Calculated properties

When the aqueous cleavage of the B-O bond of [B(OH)F2-OSiH3]⁻ (a cluster model of borosilicate glass) by water (3 further explicit waters, in pure water, dissociative path) is calculated with r²SCAN-D4/SMD//B3LYP-D4 (remark: this method missed its lab check), the ΔG of the reactant complex vs. separated reactants (25 °C) is 8.8 kJ/mol, the Gibbs energy of the reaction intermediate referenced to the infinitely separated reactants (after bond scission, with no group in its place, 25 °C) is 73.5 kJ/mol and the G_rel of the product complex (25 °C, reference: infinitely separated reactants) is 19.7 kJ/mol.